Calculated properties

LaPdZnGe2 [I-4m2]
functional: AM05
near-Fermi-level density of states (DOS, window half-width ≈ 0.2 eV): 0.246 states/eV per atom

BaPt2Al2 [I4/mmm], on the lattice of BaPt2Zn2
functional: r2SCAN
near-Fermi-level density of states (DOS, window half-width ≈ 0.2 eV): 0.509 states/eV per atom
free-carrier plasma energy averaged over all directions: 5.276 eV
ħω_p,ab: 5.842 eV
bare c-axis plasma frequency ω_p,c: 3.904 eV
mean ρ_0 × λ over crystal directions: 12.47 10⁻¹⁶ Ω m²
ab-plane ρ × λ: 10.15 10⁻¹⁶ Ω m²

TaAu2Al [P63/mmc, #194], with the lattice vectors of ZrAu2Al
functional: r2SCAN+SOC
near-Fermi-level density of states (DOS, window half-width ≈ 0.2 eV): 0.537 states/eV per atom

WTaPd4 [P4/mmm]
functional: PBEsol
near-Fermi-level density of states (DOS, window half-width ≈ 0.2 eV): 0.730 states/eV per atom
Voigt–Reuss–Hill shear modulus: 85.79 GPa
E_VRH: 228.1 GPa
elastic stiffness constant C11: 368.9 GPa
elastic stiffness constant C12: 101.5 GPa
elastic stiffness constant C13: 189.7 GPa

SrPdP [I41md, #109], -1.5% axial strain in the [100] direction
functional: SG4
near-Fermi-level density of states (DOS, window half-width ≈ 0.2 eV): 0.416 states/eV per atom
energy difference ΔE with respect to the unstrained lattice: 1.433 meV/atom
axial stress under uniaxial loading (tensile positive): -1.408 GPa

Ca2AgZn [P4/mmm]
functional: LDA
near-Fermi-level density of states (DOS, window half-width ≈ 0.2 eV): 0.747 states/eV per atom

GeSi6C [P3m1], +1.5% biaxial strain in the (0001) plane, other dimensions held
functional: PBEsol
near-Fermi-level density of states (DOS, window half-width ≈ 0.2 eV): 0.105 states/eV per atom
energy difference ΔE with respect to the unstrained lattice: 5.474 meV/atom
mean in-plane stress σ_∥ (positive = tensile): 3.190 GPa

DyZr2N3 [P-3m1, #164]
functional: PBEsol
near-Fermi-level density of states (DOS, window half-width ≈ 0.2 eV): 1.122 states/eV per atom
DOS spin polarization near E_F: -77.50 %
largest single-site spin moment (m_max): 4.732 μB

B2 PdAl [Pm-3m, #221]
functional: LDA
near-Fermi-level density of states (DOS, window half-width ≈ 0.2 eV): 0.311 states/eV per atom
Fermi-surface average of v_F: 9.973 10⁵ m/s
free-carrier plasma energy averaged over all directions: 8.200 eV
mean ρ_0 × λ over crystal directions: 7.882 10⁻¹⁶ Ω m²

CrCuTe4 [P2/m, #10]
functional: LDA
near-Fermi-level density of states (DOS, window half-width ≈ 0.2 eV): 0.422 states/eV per atom
DOS spin polarization near E_F: -27.67 %
largest single-site spin moment (m_max): 2.750 μB

K2NbRuO6 [Fm-3m, #225]
functional: rev-vdW-DF2+SOC
near-Fermi-level density of states (DOS, window half-width ≈ 0.2 eV): 0.520 states/eV per atom

CrAu3 [Pm-3m, #221], with the lattice vectors of CrIr3
functional: PBEsol+SOC
near-Fermi-level density of states (DOS, window half-width ≈ 0.2 eV): 0.551 states/eV per atom
largest single-site spin moment (m_max): 3.534 μB
magnitude of the largest atomic orbital magnetic moment: 0.033 μB